| compound | space group | system | theory | remark | result |
|---|---|---|---|---|---|
| Ga₂PSb | P3m1 | Sn substitutional on Sb (site 2 of 2), 1-in-8 replacement | rev-vdW-DF2 | doubtful: it includes the strain energy of another functional's geometry | substitution energy 0.42 eV |
| NbMoAs₄ | P2/m | - | PET-OMat-S (machine-learned potential) | - | formation energy -0.36 eV/atom |
| epsilon-HFeO₂ | Pmn2₁ | (100) surface, 8.3 Å thick film | HSE06 | doubtful: this k-mesh is coarse for a metal | E_vac − E_VBM 7.01 eV |
| Hf₂TaAu | P4/mmm | Mo substitutional on Ta, 1-in-8 replacement | r2SCAN | - | substitution energy -0.39 eV |
| AlBrI2 | Cm | neutral Al vacancy, 36-atom cell | optPBE-vdW | - | computed largest energy gap near the Fermi level 1.477 eV; computed highest occupied to lowest unoccupied eigenvalue gap 0.000 eV |
| Ta₃Mo₂Rh | Cmmm | (010) surface, 13.4 Å thick film | HSE06 | doubtful: it includes the strain energy of another functional's geometry | surface energy γ 3.59 J m-2 |
| Cs₂SnZn₂Te₄ | C2/m | (010) surface, 9.0 Å thick film | r2SCAN | - | E_vac − E_VBM 4.05 eV |
| MgHg₃ZnTe₅ | Cm | neutral Hg-site vacancy (site 1 of 3), 30 atoms/cell | HSE06 | - | computed largest energy gap near the Fermi level 0.768 eV; computed highest occupied to lowest unoccupied eigenvalue gap 0.000 eV |
| Sc₄InGaN₂ | P6̄m2 | Se substitutional on N, 1-in-8 replacement | r²SCAN+SOC | - | substitution energy 2.28 eV |
| MgTiAu₄ | P4/mmm | (101) surface, 12.7 Å thick film | PBEsol | - | N(E) within ~0.2 eV of EF 0.788 states/eV per atom |
| Sr6LiMgIn4 | C2/m | - | MACE-MPA-0 (machine-learned potential) | - | volume 34.8 Å³/atom |
| MgIr₂Zn₆ | - | (112̄0) slab, approximately 7 Å in thickness, {10-10}-oriented in the parent hexagonal frame, cadmium in place of the outermost zinc | PBEsol | - | N(E) within ~0.2 eV of EF 0.436 states/eV per atom |
| Cs₃IrF₆ | C2/m | Ba substitutional on Cs (6-fold site), 1-in-9 replacement | PBEsol | - | unit-cell edge length a 11.39 angstrom; b 6.385 angstrom; c-axis length 6.770 angstrom; average distance from the impurity site to the 6 nearest atoms 2.538 angstrom; per-atom volume change ΔV/V0 -1.093 % |
| LaRuNAs | P4/nmm | neutral La-site vacancy, 32 atoms/cell | r2SCAN | - | N(E) within ~0.4 eV of EF 0.379 states/eV per atom |
| Fe₂SiGe | P4/mmm | - | SCAN | doubtful | N(E) within ~0.4 eV of EF 0.298 states/eV per atom |
| SrSi₆ | Cmcm | Ni substitutional on Si (site 2 of 3), 1-in-36 replacement | LDA | - | N(E) within ~0.4 eV of EF 0.311 states/eV per atom |
| Mg₂Zn₃Al₂ | C2/m | (010) surface, 10.2 Å thick film | PBEsol+D3(BJ) | doubtful: it includes the strain energy of another functional's geometry | surface energy γ 1.43 J m-2 |
| FeNiTe | P3̄m1 | 2D sheet, 1 monolayer | r²SCAN+rVV10 | doubtful | formation energy -0.07 eV/atom |
| In₃Al₂N₄As | R3m | (112̄0) surface, 5.3 Å thick film | r²SCAN+SOC | - | electron affinity χ 4.52 eV |
| Pt3Au2 | - | (0001) film, about 12 Å thick ({111} on the underlying cubic axes) | HSEsol | - | electron work function 6.07 eV |
| Ga₅BAs₆ | Pm | - | SCAN+rVV10 | - | median optical excitation energy 4.204 eV |
| La₆ZnGa₅ | Immm | (001) surface, 7.9 Å thick film | PBEsol | - | surface energy γ 1.00 J m-2 |
| Ag5In3 | P3m1 | neutral Ag vacancy (site 4 of 5), 32-atom cell, Ag-rich | HSE06 | doubtful: it includes the strain energy of another functional's geometry | formation enthalpy 0.57 eV |
| VSn | P6/mmm | (101̄0) surface, 12.5 Å thick film | PBEsol | - | surface energy γ 1.53 J m-2 |
| CuAg₃P₄Se₄ | Pm | - | HSEsol | - | computed bandgap 0.00 eV |
| Nb4AsP3 | Pc | neutral P-on-As antisite, 32-atom cell, from the pure elements | HSE06 | doubtful: it includes the strain energy of another functional's geometry | formation enthalpy -0.62 eV |
| Cd2Ge2PAs3 | C2 | - | LDA | - | volume 23.8 Å³/atom |
| K₂BaMnV₂O₈ | P3̄m1 | - | HSE06 | - | computed largest energy gap near the Fermi level 3.921 eV; computed highest occupied to lowest unoccupied eigenvalue gap 3.921 eV; largest atomic spin magnetic moment 4.216 Bohr magnetons |
| Hf₂NbCN₂ | I4mm | (110) surface, 9.0 Å thick film | r²SCAN+D3(BJ)-ATM+SOC | - | N(E) within ~0.2 eV of EF 0.314 states/eV per atom |
| Au₃Ge | P6₃/mmc | - | r2SCAN | - | N(E) within ~0.4 eV of EF 0.303 states/eV per atom |
| La2RhCo3As4 | P-4m2 | - | LDA | doubtful: it includes the strain energy of another functional's geometry | formation energy -0.90 eV/atom |
| Cs₂AsBr₅ | I4mm | - | evGW@r²SCAN | - | computed largest energy gap near the Fermi level 4.997 eV; computed highest occupied to lowest unoccupied eigenvalue gap 4.997 eV |